First-principles data

Compound  Symmetry  System  Method  Remark  Result
Th2S3-type titanium(III) oxide (101) surface  -  O-terminated, with O and Ti beneath  r2SCAN+U  -  specific surface energy 1.44 J m-2
Ba3ScTe5  P63/mcm  -  r2SCAN+rVV10  -  calculated band gap with SOC 0.00 eV
RbSbS2  P-1  interstitial Rb, in the growth that favours it most  r2SCAN+rVV10 with HSE06 band edges  further charges may be stable  energy of formation for net charge +1 with the electron chemical potential at the VBM 0.90 eV
MgHfN2  I41/amd  (100) surface, ending in MgHfN2 over MgHfN2  r²SCAN  -  surface relaxation Δz of the outer Mg atoms (relative to the slab center, outward positive) -0.01 Å; surface relaxation Δz of the outer N atoms (relative to the slab center, outward positive) -0.02 Å; surface relaxation Δz of the outer Hf atoms (relative to the slab center, outward positive) -0.10 Å
bixbyite yttrium oxide  -  As hopping between interstitial positions, triply positive  RPA+ on HSE06's orbitals  this method missed its lab check  migration energy Em for 3D transport 2.14 eV
Y2AuIn  P4/mmm  (100) surface, ending in half a plane of Y over AuIn  r²SCAN  -  surface relaxation Δz of the outer Y atoms (relative to the slab center, outward positive) -0.22 Å
barylite-1O (BaBe2O7Si2)  -  O vacancy (VO), site 4b at 0.13 0.73 0.86, in the growth that favours it most  r2SCAN with HSE06 band edges  further charges may be stable  energy of formation for net charge +2 with the electron chemical potential at the VBM -5.86 eV; energy of formation for net charge +1 with the electron chemical potential at the VBM -1.90 eV; energy of formation for net charge 0 with the electron chemical potential at the VBM 1.40 eV
(Lu0.25Sc0.75)2Si2O7  C2/m  random mixed crystal  HSE  -  calculated band gap with SOC 6.37 eV; calculated Eg (direct) 6.64 eV; calculated Eg bowing factor 1.18 eV; bowing parameter with spin-orbit coupling 1.44 eV
CaF4Pd  I4/mcm  -  r²SCAN  -  atomic volume 13.4 Å³ per atom
orthorhombic barium digermanide  -  B atom occupying a Ge lattice site (BGe), site 8d at 0.19 0.06 0.65, in the growth that favours it most  r2SCAN with HSE06 band edges  -  energy of formation for net charge -1 with the electron chemical potential at the VBM 2.86 eV
GeHoNaO4 (010) surface  Pnma  terminated by a half layer of Na, with O beneath  r²SCAN  -  specific surface energy 0.99 J m-2
ZnS (zinc sulfide)  P3m1  In atom occupying a Zn lattice site (InZn), site 1b at 1/3 2/3 0.38  r2SCAN with HSE06 band edges  further charges may be stable  unpaired-spin count for q = +1 0.00; unpaired-spin count for q = 0 1
Bi10Mo3O24  C2  Cl atom occupying an O lattice site (ClO), site 4c at 0.18 0.14 0.84, in the growth that favours it most  r2SCAN with HSE06 band edges  further charges may be stable  formation energy with the Fermi level at midgap 1.30 eV
Au5Sr (10-10) surface  P6/mmm  Au-terminated, with 2 Au beneath  r²SCAN  -  workfunction 4.80 eV
cristobalite-type BPO4  I-4  interstitial H  r2SCAN with HSE06 band edges  -  transition level (1+/1−) above Ev 5.39 eV; transition level (1+/1−) below Ec 4.12 eV
orthorhombic GeS  Pnma  Ga on Ge's site, in the growth that favours it most  r2SCAN+rVV10 with HSE06 band edges  -  formation energy with the Fermi level at midgap 0.94 eV